Calculated properties

| Formula | System | Functional | Remark | Result |
|---|---|---|---|---|
| Br₂ + Al(OH)₂(NH₂)(H₂O) → NH₂Br + AlBr(OH)₂(H₂O) (in water) | 1 molar in pure water, molecules treated as undissociated, explicit solvent omitted | LC-ωPBE-D3(BJ)/SMD//B3LYP-D4 | checked against only a few measurements | Gibbs energy of reaction at 25 °C 35.7 kJ/mol |
| Si(OH)₃(OC(O)(CH₃)) + HF → CH₃COOH + SiF(OH)₃ (in water) | 1 molar in pure water, molecules treated as undissociated, explicit solvent omitted | ωB97M-V/C-PCM//B3LYP-D4 | checked against only a few measurements | Gibbs energy of reaction at 25 °C -55.1 kJ/mol |
| the aqueous reaction NH2OH + GeH3(GeH3) → GeH2(GeH3)(ONH2) + H2 | undissociated molecules at 1 mol/L in pure water, no explicit solvent | PBE0-D3(BJ)/SMD//B3LYP-D4 | checked against only a few measurements | Gibbs energy of reaction at 25 °C 17.2 kJ/mol |
| HF + Si(NH₂)₃(NHSiF₃) → SiF₄ + Si(NH₂)₄ (in water) | 1 molar in pure water, molecules treated as undissociated, explicit solvent omitted | ωB97M-V/SMD//B3LYP-D4 | checked against only a few measurements; the continuum hydrates HF too weakly | Gibbs energy of reaction at 25 °C -30.4 kJ/mol; electronic energy of reaction -21.5 kJ/mol |
| H₂O + Si(OH)₃(PH₂) → Si(OH)₄ + PH₃ (in water) | 1 molar in pure water, molecules treated as undissociated, explicit solvent omitted | ωB97M-V/SMD//B3LYP-D4 | checked against only a few measurements | Gibbs energy of reaction at 25 °C -97.9 kJ/mol; electronic energy of reaction -84.2 kJ/mol |
| aqueous reaction H2O2 + H8O6Si4 (SMILES O[Si]1(O)O[SiH2]O[SiH2]O[SiH2]O1) → Si(OH)2(OOH)(OSiH2OSiH2OSiH2OH) | 1 molar in pure water, molecules treated as undissociated, explicit solvent omitted | ωB97M-V/C-PCM//B3LYP-D4 | checked against only a few measurements | Gibbs energy of reaction at 25 °C 51.6 kJ/mol |
| solution reaction HCl + Sn(OH)₃(OSnF₂(OH)) → SnF₂Cl(OH) + Sn(OH)₄ (solvent: water) | 1 molar in pure water, molecules treated as undissociated, explicit solvent omitted | r²SCAN-D4/SMD//B3LYP-D4 | checked against only a few measurements | Gibbs energy of reaction at 25 °C -58.5 kJ/mol |
| solution reaction HF + Si(NH₂)₃(OSi(OH)₃) → Si(OH)(NH₂)₃ + SiF(OH)₃ (solvent: water) | 1 molar in pure water, molecules treated as undissociated, explicit solvent omitted | DLPNO-CCSD(T)/CBS//B3LYP-D4 plus ωB97M-V/SMD solvation | checked against only a few measurements; the continuum hydrates HF too weakly | Gibbs energy of reaction at 25 °C -28.8 kJ/mol |
| the aqueous reaction HF + SiF3(CF3) → CHF3 + SiF4 | undissociated molecules at 1 mol/L in pure water, no explicit solvent | ωB97M-V/C-PCM//B3LYP-D4 | checked against only a few measurements | Gibbs energy of reaction at 25 °C -180.6 kJ/mol |
| HF + Ge(GeH₃)(OGeH₃)₃ → GeF(OGeH₃)₃ + GeH₄ (in water) | 1 molar in pure water, molecules treated as undissociated, explicit solvent omitted | PBE0-D3(BJ)/SMD//B3LYP-D4 | checked against only a few measurements; the continuum hydrates HF too weakly | Gibbs energy of reaction at 25 °C -27.2 kJ/mol |
| CH₃C(O)OOH + Si(OH)₃(SiH₂PH₂) → CH₃COOH + Si(OH)₃(OSiH₂PH₂) (in water) | 1 molar in pure water, molecules treated as undissociated, explicit solvent omitted | r²SCAN-D4/SMD//B3LYP-D4 | checked against only a few measurements | Gibbs energy of reaction at 25 °C -532.6 kJ/mol |
| HBr + Cd(OH)(TeH)(H₂O)₂ → CdBr(OH)(H₂O)₂ + TeH₂ (in water) | 1 molar in pure water, molecules treated as undissociated, explicit solvent omitted | DLPNO-CCSD(T)/CBS//B3LYP-D4 plus ωB97M-V/SMD solvation | checked against only a few measurements | Gibbs energy of reaction at 25 °C -32.7 kJ/mol |
| SiF₃(N(CH₃)₂) + H₂O → CH₃(NHCH₃) + SiF₃(OH) (in water) | 1 molar in pure water, molecules treated as undissociated, explicit solvent omitted | ωB97M-V/SMD//B3LYP-D4 | checked against only a few measurements | Gibbs energy of reaction at 25 °C -48.0 kJ/mol; electronic energy of reaction -35.3 kJ/mol |
| aqueous-solution reaction CH₃C(O)OOH + SiF₃(SiH(SiH₃)₂) ⇌ CH₃COOH + SiF₃(OSiH(SiH₃)₂), read left to right | 1 molar in pure water, molecules treated as undissociated, explicit solvent omitted | DLPNO-CCSD(T)/CBS//B3LYP-D4 plus ωB97M-V/SMD solvation | checked against only a few measurements | Gibbs energy of reaction at 25 °C -524.2 kJ/mol |
| the aqueous reaction Br2 + Al(OH)2(PH2)(H2O) → PH2Br + AlBr(OH)2(H2O) | undissociated molecules at 1 mol/L in pure water, no explicit solvent | ωB97M-V/C-PCM//B3LYP-D4 | checked against only a few measurements | Gibbs energy of reaction at 25 °C -245.5 kJ/mol |
| NH₂OH + SiH(OH)₂(SiH₃) → Si(OH)₂(ONH₂)(SiH₃) + H₂ (in water) | 1 molar in pure water, molecules treated as undissociated, explicit solvent omitted | LC-ωPBE-D3(BJ)/SMD//B3LYP-D4 | checked against only a few measurements | Gibbs energy of reaction at 25 °C -73.9 kJ/mol |